Relaxed structures from a DFT study of Ni at the coincidence interface of Ir(111) with β-Si3N4(0001)

They can include metastable forms and reference structures, such as a clean host or a free molecule. Learned potentials proposed many of the starting structures, and made any amorphous part.

A periodic cell (Ir124N96NiSi72, net moment 0.5 μB), relaxed in r2SCAN with the first 67 atoms held:
293
Lattice="13.5935 0 0 -6.7967 11.7723 0 -0.6622 -0.2067 22.9038" pbc="T T T"
Ir -0.175 1.789 1.442
Ir 5.171 1.795 1.435
Ir 10.735 1.868 1.389
Ir 0.954 4.197 1.37
Ir -2.969 6.338 1.383
Ir -3.002 11.196 1.44
Ir -0.253 11.193 1.434
Ir 9.219 4.051 1.47
Ir 7.773 6.46 1.53
Ir -0.32 6.565 1.455
Ir 2.485 6.605 1.521
Ir 5.256 11.116 1.526
Ir -1.621 4.132 1.635
Ir 3.691 4.161 1.587
Ir 6.486 4.155 1.584
Ir -4.312 8.729 1.578
Ir 1.13 8.877 1.57
Ir 3.842 8.855 1.643
Ir -5.702 11.151 1.582
Ir 2.544 11.29 1.57
Ir 2.469 1.737 1.694
Ir 7.839 1.787 1.68
Ir 5.148 6.513 1.658
Ir 6.515 8.815 1.656
Ir -1.596 8.893 1.679
Si 2.797 -0.15 20.997
N 4.523 0.003 20.964
N 11.264 1.145 21
N 2.027 1.412 20.97
N 6.979 1.462 20.963
Si 5.244 1.575 20.997
N 0.154 5.288 21.009
N 8.917 5.367 21.014
N -2.249 8.92 20.965
N 1.953 9.21 21.017
N 6.962 9.413 21.047
Si -1.275 10.36 20.984
Si -1.239 2.528 21.108
Si 9.57 3.732 21.108
N 4.636 4.958 21.062
Si -1.589 5.54 21.111
Si 5.614 6.447 21.135
Si 2.742 7.613 21.112
Si 5.185 9.518 21.121
N -2.284 3.933 21.216
N 4.514 7.858 21.194
N 8.872 -0.081 22.366
Si 10.645 0.282 22.378
Si 7.887 1.444 22.43
Si 1.595 2.211 22.436
N 4.719 2.359 22.413
N 2.426 3.825 22.381
Si 4.23 4.003 22.446
Si 1.222 5.179 22.379
Si 8.481 6.345 22.387
N 6.786 6.453 22.375
N 2.162 6.594 22.355
N -4.546 8.063 22.375
Si -2.733 8.147 22.429
Si -5.604 9.538 22.435
Si 1.342 10.043 22.408
N -0.333 10.408 22.403
N 4.593 10.528 22.363
N -4.419 10.777 22.409
N -0.151 2.511 22.5
N 9.013 2.805 22.5
N -2.12 6.487 22.5
Ir 11.98 1.028 3.64
Ir 1.072 5.693 3.631
Ir 9.274 5.687 3.649
Ir 3.862 0.973 3.742
Ir 6.496 0.972 3.744
Ir 5.146 3.345 3.749
Ir 1.107 10.446 3.737
Ir -1.625 10.467 3.739
Ir 1.07 0.992 3.8
Ir 9.278 1.036 3.809
Ir 2.428 3.343 3.831
Ir -0.262 3.35 3.8
Ir 7.903 3.368 3.789
Ir 10.62 3.365 3.811
Ir -1.615 5.7 3.785
Ir 3.774 5.711 3.784
Ir 6.527 5.686 3.79
Ir -2.97 8.032 3.808
Ir -0.25 8.048 3.775
Ir 7.905 8.029 3.771
Ir 2.438 8.076 3.77
Ir 5.17 8.063 3.826
Ir -4.331 10.392 3.752
Ir 6.55 10.422 3.804
Ir 3.835 10.451 3.773
Ir 7.905 0.226 5.939
Ir -0.28 0.207 6.018
Ir 2.435 0.214 5.975
Ir 5.166 0.217 5.99
Ir 10.63 0.208 5.99
Ir -1.629 2.545 5.98
Ir 1.081 2.557 6.012
Ir 3.81 2.558 5.981
Ir 6.545 2.566 5.972
Ir 9.263 2.59 6.01
Ir -2.991 4.938 5.986
Ir -0.245 4.92 5.974
Ir 2.449 4.932 5.97
Ir 5.152 4.903 5.973
Ir 7.885 4.94 5.99
Ir -4.361 7.267 5.955
Ir -1.607 7.262 5.962
Ir 1.123 7.278 5.979
Ir 3.798 7.282 6.012
Ir 6.526 7.268 6.019
Ir -5.698 9.627 5.984
Ir -2.991 9.625 5.957
Ir -0.266 9.63 5.956
Ir 2.455 9.641 5.968
Ir 5.182 9.632 6.027
Ir -1.627 8.816 8.13
Ir 1.083 8.843 8.14
Ir -2.985 11.179 8.131
Ir -0.193 11.247 8.142
Ir 2.471 1.757 8.235
Ir 5.189 1.783 8.178
Ir 7.912 1.795 8.19
Ir 10.644 1.798 8.226
Ir 3.795 4.138 8.181
Ir 6.537 4.133 8.184
Ir -1.607 4.156 8.161
Ir 1.091 4.151 8.202
Ir 9.262 4.165 8.227
Ir -3.045 6.544 8.203
Ir -0.246 6.504 8.151
Ir 5.15 6.464 8.187
Ir -4.351 8.831 8.237
Ir 3.786 8.836 8.198
Ir 6.515 8.845 8.231
Ir -5.715 11.22 8.223
Ir 2.474 11.2 8.155
Ir -0.275 1.761 8.258
Ir 2.409 6.491 8.346
Ir 7.903 6.522 8.263
Ir 5.169 11.17 8.326
Ir -1.662 5.852 10.243
Ir -1.484 10.402 10.166
Ir 9.289 0.99 10.33
Ir 2.441 3.35 10.335
Ni -0.286 8.049 10.26
Ir 5.068 7.989 10.336
Ir 1.141 10.364 10.348
Ir -4.338 10.457 10.344
Ir 3.937 0.897 10.396
Ir 6.712 0.975 10.44
Ir -0.234 3.264 10.418
Ir 5.21 3.282 10.408
Ir 7.944 3.358 10.419
Ir 10.685 3.442 10.417
Ir 6.53 5.682 10.388
Ir 11.896 0.938 10.486
Ir 1.171 1.052 10.502
Ir 3.81 5.551 10.48
Ir 9.216 5.812 10.505
Ir 7.84 8.113 10.498
Ir 6.577 10.426 10.505
Ir 0.961 5.645 10.55
Ir 2.287 7.987 10.647
Ir -2.908 8.191 10.562
Ir 3.782 10.35 10.662
N 2.146 9.639 11.956
Si 5.175 1.825 12.413
N 7.011 9.307 12.359
Si 5.242 9.522 12.44
Si -1.428 10.367 12.43
N 4.331 0.188 12.486
N 11.574 1.095 12.509
N 1.702 1.235 12.501
N 6.811 1.336 12.502
Si -1.176 2.58 12.499
Si 9.383 3.761 12.454
N -2.391 3.877 12.502
N 0.161 5.42 12.509
N 8.989 5.415 12.523
Si -1.562 5.534 12.49
Si 5.786 6.309 12.472
Si 3.22 6.901 12.498
N 4.776 7.821 12.468
N -2.34 8.89 12.476
Si -4.2 11.548 12.454
N 4.256 5.403 12.645
Si 1.544 10.214 13.638
N 9.073 0.042 13.677
N -0.246 10.319 13.743
Si 10.858 0.212 13.781
Si 7.956 1.417 13.774
Si 1.466 2.296 13.82
N 2.206 3.909 13.765
N -4.571 7.862 13.831
Si -2.821 8.015 13.843
Si -5.585 9.285 13.813
N 4.712 2.632 13.877
N 8.952 2.87 13.875
Si 3.916 4.186 13.883
Si 1.159 5.335 13.866
Si 8.386 6.247 13.876
N -2.09 6.412 13.902
N 2.239 6.744 13.905
N 4.757 10.357 13.879
N -4.569 10.684 13.908
N -0.235 2.617 13.951
N 6.635 6.322 13.951
N 2.006 9.313 15.138
N 4.52 0.016 15.209
N 4.511 7.851 15.25
Si -1.23 10.329 15.232
N 11.32 1.049 15.273
N 2.004 1.445 15.276
N 6.994 1.445 15.262
Si 5.234 1.658 15.262
Si -1.261 2.507 15.331
Si 9.52 3.739 15.303
N -2.312 3.927 15.296
N 4.489 5 15.332
N 0.185 5.388 15.321
N 8.834 5.363 15.326
Si -1.583 5.548 15.326
Si 5.558 6.409 15.332
Si 2.734 7.69 15.264
N -2.268 8.888 15.278
N 6.998 9.285 15.271
Si 5.243 9.472 15.298
Si -4.054 11.599 15.287
Si 1.533 10.159 16.634
N 9.045 0.005 16.667
Si 10.81 0.19 16.701
Si 7.995 1.439 16.692
Si 1.518 2.318 16.712
N 4.751 2.51 16.716
N 9.026 2.884 16.745
N 2.24 3.945 16.724
Si 1.198 5.389 16.731
Si 8.324 6.232 16.742
N 2.218 6.85 16.721
N -4.551 7.856 16.73
Si -2.785 8.043 16.716
Si -5.598 9.288 16.715
N -0.235 10.317 16.667
N 4.745 10.341 16.732
N -4.567 10.74 16.72
N -0.252 2.484 16.76
Si 4.006 4.125 16.751
N -2.058 6.421 16.761
N 6.551 6.405 16.766
N 4.517 0.006 18.114
N 11.32 1.043 18.148
N 2.007 1.447 18.147
N 7.01 1.456 18.137
Si 5.237 1.63 18.142
N -2.265 8.893 18.145
N 2.013 9.294 18.106
Si -1.231 10.342 18.118
Si -4.05 11.595 18.147
Si -1.244 2.492 18.196
Si 9.541 3.744 18.189
N -2.286 3.93 18.216
N 4.528 4.979 18.19
N 0.205 5.396 18.17
N 8.801 5.358 18.176
Si -1.564 5.553 18.198
Si 5.559 6.429 18.207
Si 2.746 7.676 18.169
N 4.511 7.859 18.196
N 6.997 9.315 18.163
Si 5.227 9.481 18.184
N 9.05 0 19.612
Si 10.815 0.194 19.585
Si 8.011 1.447 19.57
Si 1.519 2.319 19.582
N -0.253 2.482 19.638
N 4.747 2.496 19.581
N 9.04 2.896 19.635
N 2.253 3.944 19.644
Si 4.036 4.119 19.624
Si 1.201 5.379 19.598
Si 8.32 6.23 19.605
N -2.048 6.415 19.64
N 6.56 6.431 19.635
N 2.248 6.809 19.606
N -4.559 7.859 19.637
Si -2.785 8.034 19.578
Si -5.606 9.312 19.606
Si 1.522 10.142 19.564
N -0.237 10.331 19.554
N 4.727 10.345 19.616
N -4.554 10.737 19.58

A slab (Ir124N96NiSi72, net moment 1.5 μB), relaxed in r2SCAN with the first 67 atoms held:
293
Lattice="13.5935 0 0 -6.7967 11.7723 0 0 0 34.08" pbc="T T F"
N 4.512 0.007 15.265
N 11.263 1.143 15.309
N 2.021 1.412 15.267
N 6.974 1.462 15.267
Si 5.238 1.579 15.294
N 4.63 4.959 15.343
N 0.153 5.286 15.309
N 8.916 5.365 15.309
N -2.256 8.92 15.267
N 1.944 9.202 15.343
N 6.962 9.406 15.343
Si -1.286 10.365 15.294
Si -4.009 11.622 15.294
Si -1.24 2.526 15.41
Si 9.57 3.73 15.41
Si -1.59 5.539 15.41
Si 5.612 6.444 15.424
Si 2.74 7.608 15.424
Si 5.184 9.514 15.424
N 11.308 3.931 15.517
N 4.512 7.856 15.495
Si 10.638 0.276 16.682
Si 7.883 1.437 16.733
Si 1.588 2.211 16.733
N 4.718 2.366 16.71
N 2.419 3.825 16.675
Si 4.221 4.007 16.731
Si 1.216 5.178 16.682
Si 8.479 6.34 16.682
N 6.784 6.451 16.665
N 2.16 6.59 16.665
N -4.545 8.058 16.675
Si -2.731 8.146 16.733
Si 7.99 9.528 16.731
Si 1.325 10.032 16.731
N -0.345 10.422 16.71
N 4.593 10.525 16.665
N -4.431 10.778 16.71
N 2.068 11.683 16.675
N -0.155 2.509 16.801
N 9.012 2.798 16.801
N -2.118 6.487 16.801
Ir 4.514 1.592 18.641
Ir 10.074 1.666 18.585
Ir 0.295 3.995 18.585
Ir 9.963 6.134 18.585
Ir -3.658 10.989 18.641
Ir -0.913 10.986 18.641
Ir -0.835 1.588 18.661
Ir 8.554 3.848 18.661
Ir 7.115 6.255 18.73
Ir -0.98 6.359 18.661
Ir 1.825 6.401 18.73
Ir 4.596 10.91 18.73
Ir 11.308 3.931 18.84
Ir 3.032 3.961 18.783
Ir 5.827 3.951 18.783
Ir 8.624 8.521 18.783
Ir 0.473 8.669 18.783
Ir 7.236 10.947 18.783
Ir 1.879 11.084 18.783
Ir 1.815 1.53 18.889
Ir 7.179 1.582 18.889
Ir 4.49 6.31 18.857
Ir 3.184 8.647 18.857
Ir 5.862 8.61 18.857
Ir -2.255 8.682 18.889
N 4.512 0.007 6.501
N 11.309 3.932 6.519
N 4.512 7.856 6.519
N 11.292 1.085 6.721
N 2.058 1.45 6.713
N 6.989 1.412 6.713
N 4.492 5.014 6.718
N 0.189 5.34 6.721
N 8.852 5.369 6.721
N -2.307 8.933 6.713
N 2.061 9.293 6.718
N 6.983 9.259 6.718
Si 2.811 0.054 6.941
Si 5.403 1.457 6.941
Si -1.474 10.283 6.941
Si 12.12 2.436 6.957
Si 9.608 3.977 6.957
Si -1.395 5.381 6.957
Si 5.324 6.362 6.956
Si 2.812 7.899 6.956
Si 5.399 9.306 6.956
N 9.045 0.006 8.084
Si 10.8 0.193 8.062
Si 8.006 1.433 8.055
Si 1.53 2.321 8.055
N 4.71 2.465 8.139
N 2.247 3.933 8.084
Si 4.002 4.121 8.058
Si 1.207 5.36 8.062
Si 8.326 6.241 8.062
N 9.041 7.855 8.084
Si -2.798 8.041 8.055
Si 8.001 9.281 8.058
Si 1.533 10.165 8.058
N -0.255 10.379 8.139
N -4.513 10.722 8.139
N -0.256 2.537 8.156
N 9.087 2.872 8.156
N -2.091 6.385 8.156
N 6.54 6.459 8.157
N 2.288 6.797 8.157
N 4.707 10.311 8.157
N 4.512 0.007 9.528
N 11.335 1.014 9.581
N 1.973 1.447 9.571
N 7.029 1.486 9.571
Si 5.262 1.638 9.602
Si -1.248 2.469 9.624
Si 9.524 3.765 9.624
N 11.309 3.932 9.559
N 4.535 4.943 9.578
N 0.229 5.413 9.581
N 8.769 5.367 9.581
Si -1.536 5.561 9.624
Si 5.549 6.394 9.624
Si 2.728 7.689 9.624
N 4.512 7.856 9.558
N -2.263 8.861 9.571
N 1.978 9.292 9.578
N 7.023 9.332 9.578
Si 5.26 9.484 9.624
Si -1.248 10.314 9.602
Si -4.072 11.614 9.602
N 9.046 0.005 11.025
Si 10.808 0.187 11.015
Si 8.009 1.441 11.005
Si 1.522 2.319 11.005
N -0.251 2.49 11.048
N 4.749 2.501 11.02
N 9.043 2.89 11.048
N 2.247 3.935 11.025
Si 4.01 4.12 11.015
Si 1.208 5.37 11.015
Si 8.316 6.237 11.015
N -2.054 6.414 11.048
N 6.546 6.411 11.046
N 2.244 6.816 11.046
N 9.04 7.854 11.025
Si -2.792 8.035 11.005
Si 7.998 9.288 11.015
Si 1.528 10.158 11.015
N -0.244 10.328 11.02
N 4.746 10.34 11.046
N -4.562 10.738 11.02
N 4.512 0.007 12.428
N 2 1.443 12.444
N 7.012 1.465 12.444
N -2.272 8.886 12.444
N 11.325 1.044 12.458
Si 5.239 1.629 12.451
Si -1.246 2.493 12.494
Si 9.543 3.751 12.494
N 11.309 3.931 12.507
N 4.529 4.974 12.464
N 0.208 5.39 12.458
N 8.799 5.361 12.458
Si -1.558 5.551 12.494
Si 5.557 6.423 12.495
Si 2.749 7.667 12.495
N 4.512 7.856 12.5
N 2.008 9.281 12.464
N 6.999 9.311 12.464
Si 5.23 9.477 12.495
Si -1.243 10.34 12.451
Si -4.052 11.598 12.451
Si 10.815 0.194 13.895
Si 8.011 1.446 13.879
Si 1.517 2.318 13.879
N -0.255 2.485 13.935
N 4.743 2.499 13.878
N 9.041 2.897 13.935
N 2.251 3.941 13.936
Si 4.031 4.121 13.905
Si 1.199 5.372 13.895
Si 8.319 6.228 13.895
N -2.047 6.413 13.935
N 6.559 6.425 13.922
N 2.25 6.797 13.922
N 9.033 7.855 13.936
Si -2.789 8.03 13.879
Si 7.987 9.307 13.905
Si 1.518 10.139 13.905
N -0.243 10.334 13.878
N 4.727 10.344 13.922
N -4.558 10.734 13.878
N 2.252 11.771 13.936
Ir 11.318 0.819 20.842
Ir 0.404 5.489 20.844
Ir 8.612 5.476 20.842
Ir 3.198 0.764 20.948
Ir -2.288 10.259 20.949
Ir 0.422 0.786 20.992
Ir 5.828 0.762 20.951
Ir 8.602 0.818 21.021
Ir -0.931 3.139 21.005
Ir 1.762 3.143 21.025
Ir 4.485 3.138 20.956
Ir 9.948 3.148 21.003
Ir 7.237 3.155 20.994
Ir -2.278 5.497 21.002
Ir 3.107 5.495 20.972
Ir 5.864 5.467 20.983
Ir -3.625 7.824 21.016
Ir -0.916 7.841 21.003
Ir 4.508 7.85 21.024
Ir 7.254 7.819 20.969
Ir 1.772 7.867 20.986
Ir -4.984 10.186 20.953
Ir 0.445 10.23 20.955
Ir 3.17 10.241 20.971
Ir 5.901 10.219 20.983
Ir 1.791 0.002 23.192
Ir 4.512 0.004 23.214
Ir 7.232 0.007 23.175
Ir 0.422 2.351 23.203
Ir 3.149 2.353 23.179
Ir 5.87 2.364 23.194
Ir 8.591 2.372 23.203
Ir 11.303 2.353 23.185
Ir -0.911 4.715 23.187
Ir 1.792 4.726 23.198
Ir 4.491 4.712 23.19
Ir 7.219 4.724 23.194
Ir 9.949 4.72 23.182
Ir -2.273 7.06 23.203
Ir 0.45 7.063 23.206
Ir 3.145 7.075 23.2
Ir 5.871 7.054 23.191
Ir 8.582 7.062 23.187
Ir -3.637 9.418 23.175
Ir -0.921 9.421 23.194
Ir 1.795 9.424 23.191
Ir 4.526 9.426 23.193
Ir 7.242 9.414 23.183
Ir 3.157 11.769 23.186
Ir 5.867 11.762 23.194
Ir 1.791 1.568 25.404
Ir 4.508 1.569 25.387
Ir 7.229 1.579 25.412
Ir 9.95 1.581 25.391
Ir 12.663 1.569 25.399
Ir 0.432 3.94 25.389
Ir 3.137 3.938 25.39
Ir 5.87 3.932 25.398
Ir 8.589 3.932 25.401
Ir 11.309 3.93 25.402
Ir -0.913 6.282 25.402
Ni 1.79 6.284 25.375
Ir 4.502 6.285 25.399
Ir 7.239 6.279 25.4
Ir 9.949 6.278 25.389
Ir -2.282 8.639 25.402
Ir 0.439 8.623 25.395
Ir 3.15 8.627 25.397
Ir 5.877 8.636 25.393
Ir 8.597 8.631 25.391
Ir -3.641 10.987 25.386
Ir -0.926 11.002 25.386
Ir 1.797 11 25.395
Ir 4.516 11.002 25.4
Ir 7.232 10.99 25.395
Ir 0.464 5.509 27.532
Ir 3.123 5.51 27.525
Ir 1.79 7.824 27.529
Ir 0.438 0.786 27.578
Ir 3.154 0.788 27.572
Ir 5.872 0.788 27.577
Ir 8.59 0.79 27.572
Ir 11.301 0.788 27.575
Ir -0.927 3.145 27.568
Ir 1.788 3.147 27.554
Ir 4.509 3.146 27.551
Ir 7.223 3.145 27.576
Ir 9.958 3.148 27.575
Ir -2.287 5.494 27.569
Ir 5.873 5.497 27.568
Ir 8.59 5.499 27.575
Ir 4.506 7.849 27.559
Ir -3.635 7.851 27.569
Ir -0.919 7.852 27.561
Ir 7.229 7.85 27.565
Ir -5.007 10.207 27.558
Ir -2.285 10.207 27.573
Ir 0.434 10.201 27.55
Ir 3.158 10.206 27.56
Ir 5.876 10.207 27.571

A slab (Ir124N96NiSi72, net moment 1.3 μB), relaxed in r2SCAN with the first 67 atoms held:
293
Lattice="13.5935 0 0 -6.7967 11.7723 0 0 0 34.08" pbc="T T F"
N 4.512 0.007 15.265
N 11.263 1.143 15.309
N 2.021 1.412 15.267
N 6.974 1.462 15.267
Si 5.238 1.579 15.294
N 4.63 4.959 15.343
N 0.153 5.286 15.309
N 8.916 5.365 15.309
N -2.256 8.92 15.267
N 1.944 9.202 15.343
N 6.962 9.406 15.343
Si -1.286 10.365 15.294
Si -4.009 11.622 15.294
Si -1.24 2.526 15.41
Si 9.57 3.73 15.41
Si -1.59 5.539 15.41
Si 5.612 6.444 15.424
Si 2.74 7.608 15.424
Si 5.184 9.514 15.424
N 11.308 3.931 15.517
N 4.512 7.856 15.495
Si 10.638 0.276 16.682
Si 7.883 1.437 16.733
Si 1.588 2.211 16.733
N 4.718 2.366 16.71
N 2.419 3.825 16.675
Si 4.221 4.007 16.731
Si 1.216 5.178 16.682
Si 8.479 6.34 16.682
N 6.784 6.451 16.665
N 2.16 6.59 16.665
N -4.545 8.058 16.675
Si -2.731 8.146 16.733
Si 7.99 9.528 16.731
Si 1.325 10.032 16.731
N -0.345 10.422 16.71
N 4.593 10.525 16.665
N -4.431 10.778 16.71
N 2.068 11.683 16.675
N -0.155 2.509 16.801
N 9.012 2.798 16.801
N -2.118 6.487 16.801
Ir 4.514 1.592 18.641
Ir 10.074 1.666 18.585
Ir 0.295 3.995 18.585
Ir 9.963 6.134 18.585
Ir -3.658 10.989 18.641
Ir -0.913 10.986 18.641
Ir -0.835 1.588 18.661
Ir 8.554 3.848 18.661
Ir 7.115 6.255 18.73
Ir -0.98 6.359 18.661
Ir 1.825 6.401 18.73
Ir 4.596 10.91 18.73
Ir 11.308 3.931 18.84
Ir 3.032 3.961 18.783
Ir 5.827 3.951 18.783
Ir 8.624 8.521 18.783
Ir 0.473 8.669 18.783
Ir 7.236 10.947 18.783
Ir 1.879 11.084 18.783
Ir 1.815 1.53 18.889
Ir 7.179 1.582 18.889
Ir 4.49 6.31 18.857
Ir 3.184 8.647 18.857
Ir 5.862 8.61 18.857
Ir -2.255 8.682 18.889
N 4.512 0.007 6.501
N 11.309 3.932 6.519
N 4.512 7.856 6.519
N 11.292 1.085 6.721
N 2.058 1.45 6.713
N 6.989 1.412 6.713
N 4.492 5.014 6.718
N 0.189 5.34 6.721
N 8.852 5.369 6.721
N -2.307 8.933 6.713
N 2.061 9.293 6.718
N 6.983 9.259 6.718
Si 2.811 0.054 6.941
Si 5.403 1.457 6.942
Si -1.474 10.283 6.941
Si 12.12 2.436 6.957
Si 9.608 3.977 6.957
Si -1.395 5.381 6.957
Si 5.325 6.362 6.956
Si 2.812 7.899 6.956
Si 5.399 9.306 6.956
N 9.045 0.006 8.084
Si 10.8 0.193 8.062
Si 8.006 1.433 8.055
Si 1.53 2.321 8.055
N 4.71 2.466 8.139
N 2.246 3.934 8.084
Si 4.002 4.121 8.058
Si 1.207 5.36 8.062
Si 8.326 6.241 8.062
N 9.041 7.855 8.084
Si -2.798 8.041 8.055
Si 8.001 9.281 8.058
Si 1.533 10.165 8.058
N -0.255 10.379 8.139
N -4.513 10.722 8.139
N -0.256 2.537 8.156
N 9.087 2.872 8.156
N -2.091 6.386 8.156
N 6.54 6.459 8.157
N 2.288 6.797 8.157
N 4.707 10.311 8.157
N 4.512 0.007 9.528
N 11.335 1.014 9.581
N 1.974 1.447 9.571
N 7.028 1.486 9.571
Si 5.262 1.638 9.603
Si -1.248 2.469 9.624
Si 9.523 3.765 9.624
N 11.309 3.932 9.559
N 4.535 4.943 9.578
N 0.229 5.413 9.581
N 8.769 5.367 9.581
Si -1.536 5.561 9.624
Si 5.549 6.394 9.624
Si 2.728 7.689 9.624
N 4.512 7.856 9.558
N -2.263 8.861 9.571
N 1.978 9.292 9.578
N 7.023 9.332 9.578
Si 5.26 9.484 9.624
Si -1.247 10.314 9.603
Si -4.072 11.614 9.603
N 9.046 0.005 11.025
Si 10.808 0.187 11.015
Si 8.009 1.441 11.005
Si 1.522 2.319 11.005
N -0.25 2.49 11.048
N 4.749 2.501 11.02
N 9.043 2.89 11.048
N 2.247 3.935 11.025
Si 4.01 4.12 11.015
Si 1.208 5.37 11.015
Si 8.316 6.237 11.015
N -2.053 6.414 11.048
N 6.546 6.411 11.046
N 2.244 6.816 11.046
N 9.04 7.854 11.025
Si -2.792 8.035 11.005
Si 7.998 9.288 11.015
Si 1.528 10.158 11.015
N -0.244 10.328 11.02
N 4.746 10.34 11.046
N -4.563 10.738 11.02
N 4.512 0.007 12.428
N 2 1.444 12.444
N 7.012 1.465 12.444
N -2.273 8.886 12.444
N 11.325 1.044 12.458
Si 5.239 1.629 12.451
Si -1.246 2.493 12.494
Si 9.543 3.751 12.494
N 11.309 3.932 12.507
N 4.529 4.974 12.465
N 0.208 5.39 12.458
N 8.8 5.361 12.458
Si -1.558 5.551 12.494
Si 5.557 6.423 12.495
Si 2.749 7.667 12.495
N 4.512 7.856 12.5
N 2.008 9.281 12.465
N 6.999 9.311 12.464
Si 5.23 9.477 12.495
Si -1.244 10.34 12.451
Si -4.052 11.598 12.451
Si 10.815 0.194 13.895
Si 8.011 1.446 13.879
Si 1.517 2.318 13.879
N -0.255 2.484 13.935
N 4.743 2.499 13.878
N 9.041 2.897 13.935
N 2.251 3.941 13.936
Si 4.031 4.121 13.905
Si 1.199 5.372 13.895
Si 8.319 6.228 13.895
N -2.046 6.413 13.935
N 6.559 6.425 13.922
N 2.25 6.797 13.922
N 9.033 7.855 13.936
Si -2.789 8.03 13.879
Si 7.987 9.307 13.905
Si 1.518 10.139 13.905
N -0.243 10.334 13.878
N 4.727 10.344 13.922
N -4.558 10.734 13.878
N 2.252 11.771 13.936
Ir 11.317 0.818 20.843
Ir 0.403 5.487 20.844
Ir 8.612 5.476 20.843
Ir 0.423 0.787 20.996
Ir 3.198 0.764 20.951
Ir 5.829 0.762 20.952
Ir 8.602 0.818 21.021
Ir -0.931 3.137 21.003
Ir 1.761 3.137 21.019
Ir 4.486 3.139 20.962
Ir 9.948 3.147 21.003
Ir 7.238 3.153 20.995
Ir -2.279 5.495 21.003
Ir 3.112 5.493 20.969
Ir 5.867 5.467 20.983
Ir -3.623 7.823 21.018
Ir -0.92 7.838 20.996
Ir 7.252 7.816 20.968
Ir 1.772 7.87 20.98
Ir 4.512 7.851 21.021
Ir -4.988 10.183 20.961
Ir 0.446 10.229 20.962
Ir 3.171 10.242 20.97
Ir 5.898 10.217 20.983
Ir -2.286 10.257 20.953
Ir 1.79 0.001 23.198
Ir 4.512 0.003 23.216
Ir 7.231 0.01 23.181
Ir 0.422 2.351 23.203
Ir 3.147 2.354 23.182
Ir 5.871 2.363 23.199
Ir 8.591 2.372 23.205
Ir 11.303 2.353 23.186
Ir -0.918 4.709 23.183
Ir 1.795 4.722 23.187
Ir 4.499 4.707 23.185
Ir 7.219 4.724 23.195
Ir 9.948 4.719 23.184
Ir -2.273 7.059 23.203
Ir 0.45 7.069 23.194
Ir 3.142 7.075 23.193
Ir 5.869 7.054 23.193
Ir 8.581 7.062 23.187
Ir -3.638 9.417 23.18
Ir -0.92 9.419 23.198
Ir 1.795 9.436 23.183
Ir 4.526 9.425 23.194
Ir 7.243 9.414 23.183
Ir 3.159 11.769 23.188
Ir 5.868 11.76 23.194
Ir 1.791 1.57 25.414
Ir 4.506 1.573 25.391
Ir 7.227 1.578 25.414
Ir 9.953 1.579 25.39
Ir 12.665 1.57 25.4
Ir 0.428 3.93 25.389
Ir 3.145 3.927 25.392
Ir 5.867 3.93 25.399
Ir 8.588 3.934 25.4
Ir 11.309 3.928 25.401
Ir -0.919 6.281 25.399
Ir 1.795 6.286 25.408
Ir 4.51 6.297 25.409
Ir 7.229 6.284 25.407
Ir 9.951 6.278 25.39
Ir -2.28 8.637 25.411
Ir 0.436 8.638 25.398
Ir 3.165 8.633 25.405
Ir 5.863 8.629 25.406
Ir 8.597 8.63 25.392
Ir -3.639 10.987 25.39
Ir -0.924 10.998 25.39
Ir 1.796 11 25.393
Ir 4.513 10.989 25.41
Ir 7.231 10.988 25.398
Ir 0.431 0.777 27.578
Ir 3.158 0.784 27.575
Ir 5.867 0.783 27.576
Ir 8.595 0.787 27.572
Ir 11.305 0.786 27.575
Ir -0.932 3.147 27.573
Ir 1.79 3.146 27.57
Ir 4.513 3.147 27.558
Ir 9.956 3.147 27.574
Ir 7.224 3.15 27.576
Ir -2.284 5.49 27.574
Ir 0.437 5.494 27.577
Ir 3.146 5.503 27.558
Ir 5.875 5.499 27.564
Ir 8.591 5.5 27.577
Ir -3.645 7.847 27.571
Ir 1.795 7.849 27.563
Ir 7.227 7.846 27.557
Ir -0.919 7.853 27.576
Ni 4.512 7.851 27.562
Ir -5.006 10.203 27.559
Ir -2.285 10.21 27.578
Ir 0.437 10.203 27.558
Ir 3.155 10.202 27.556
Ir 5.875 10.204 27.562
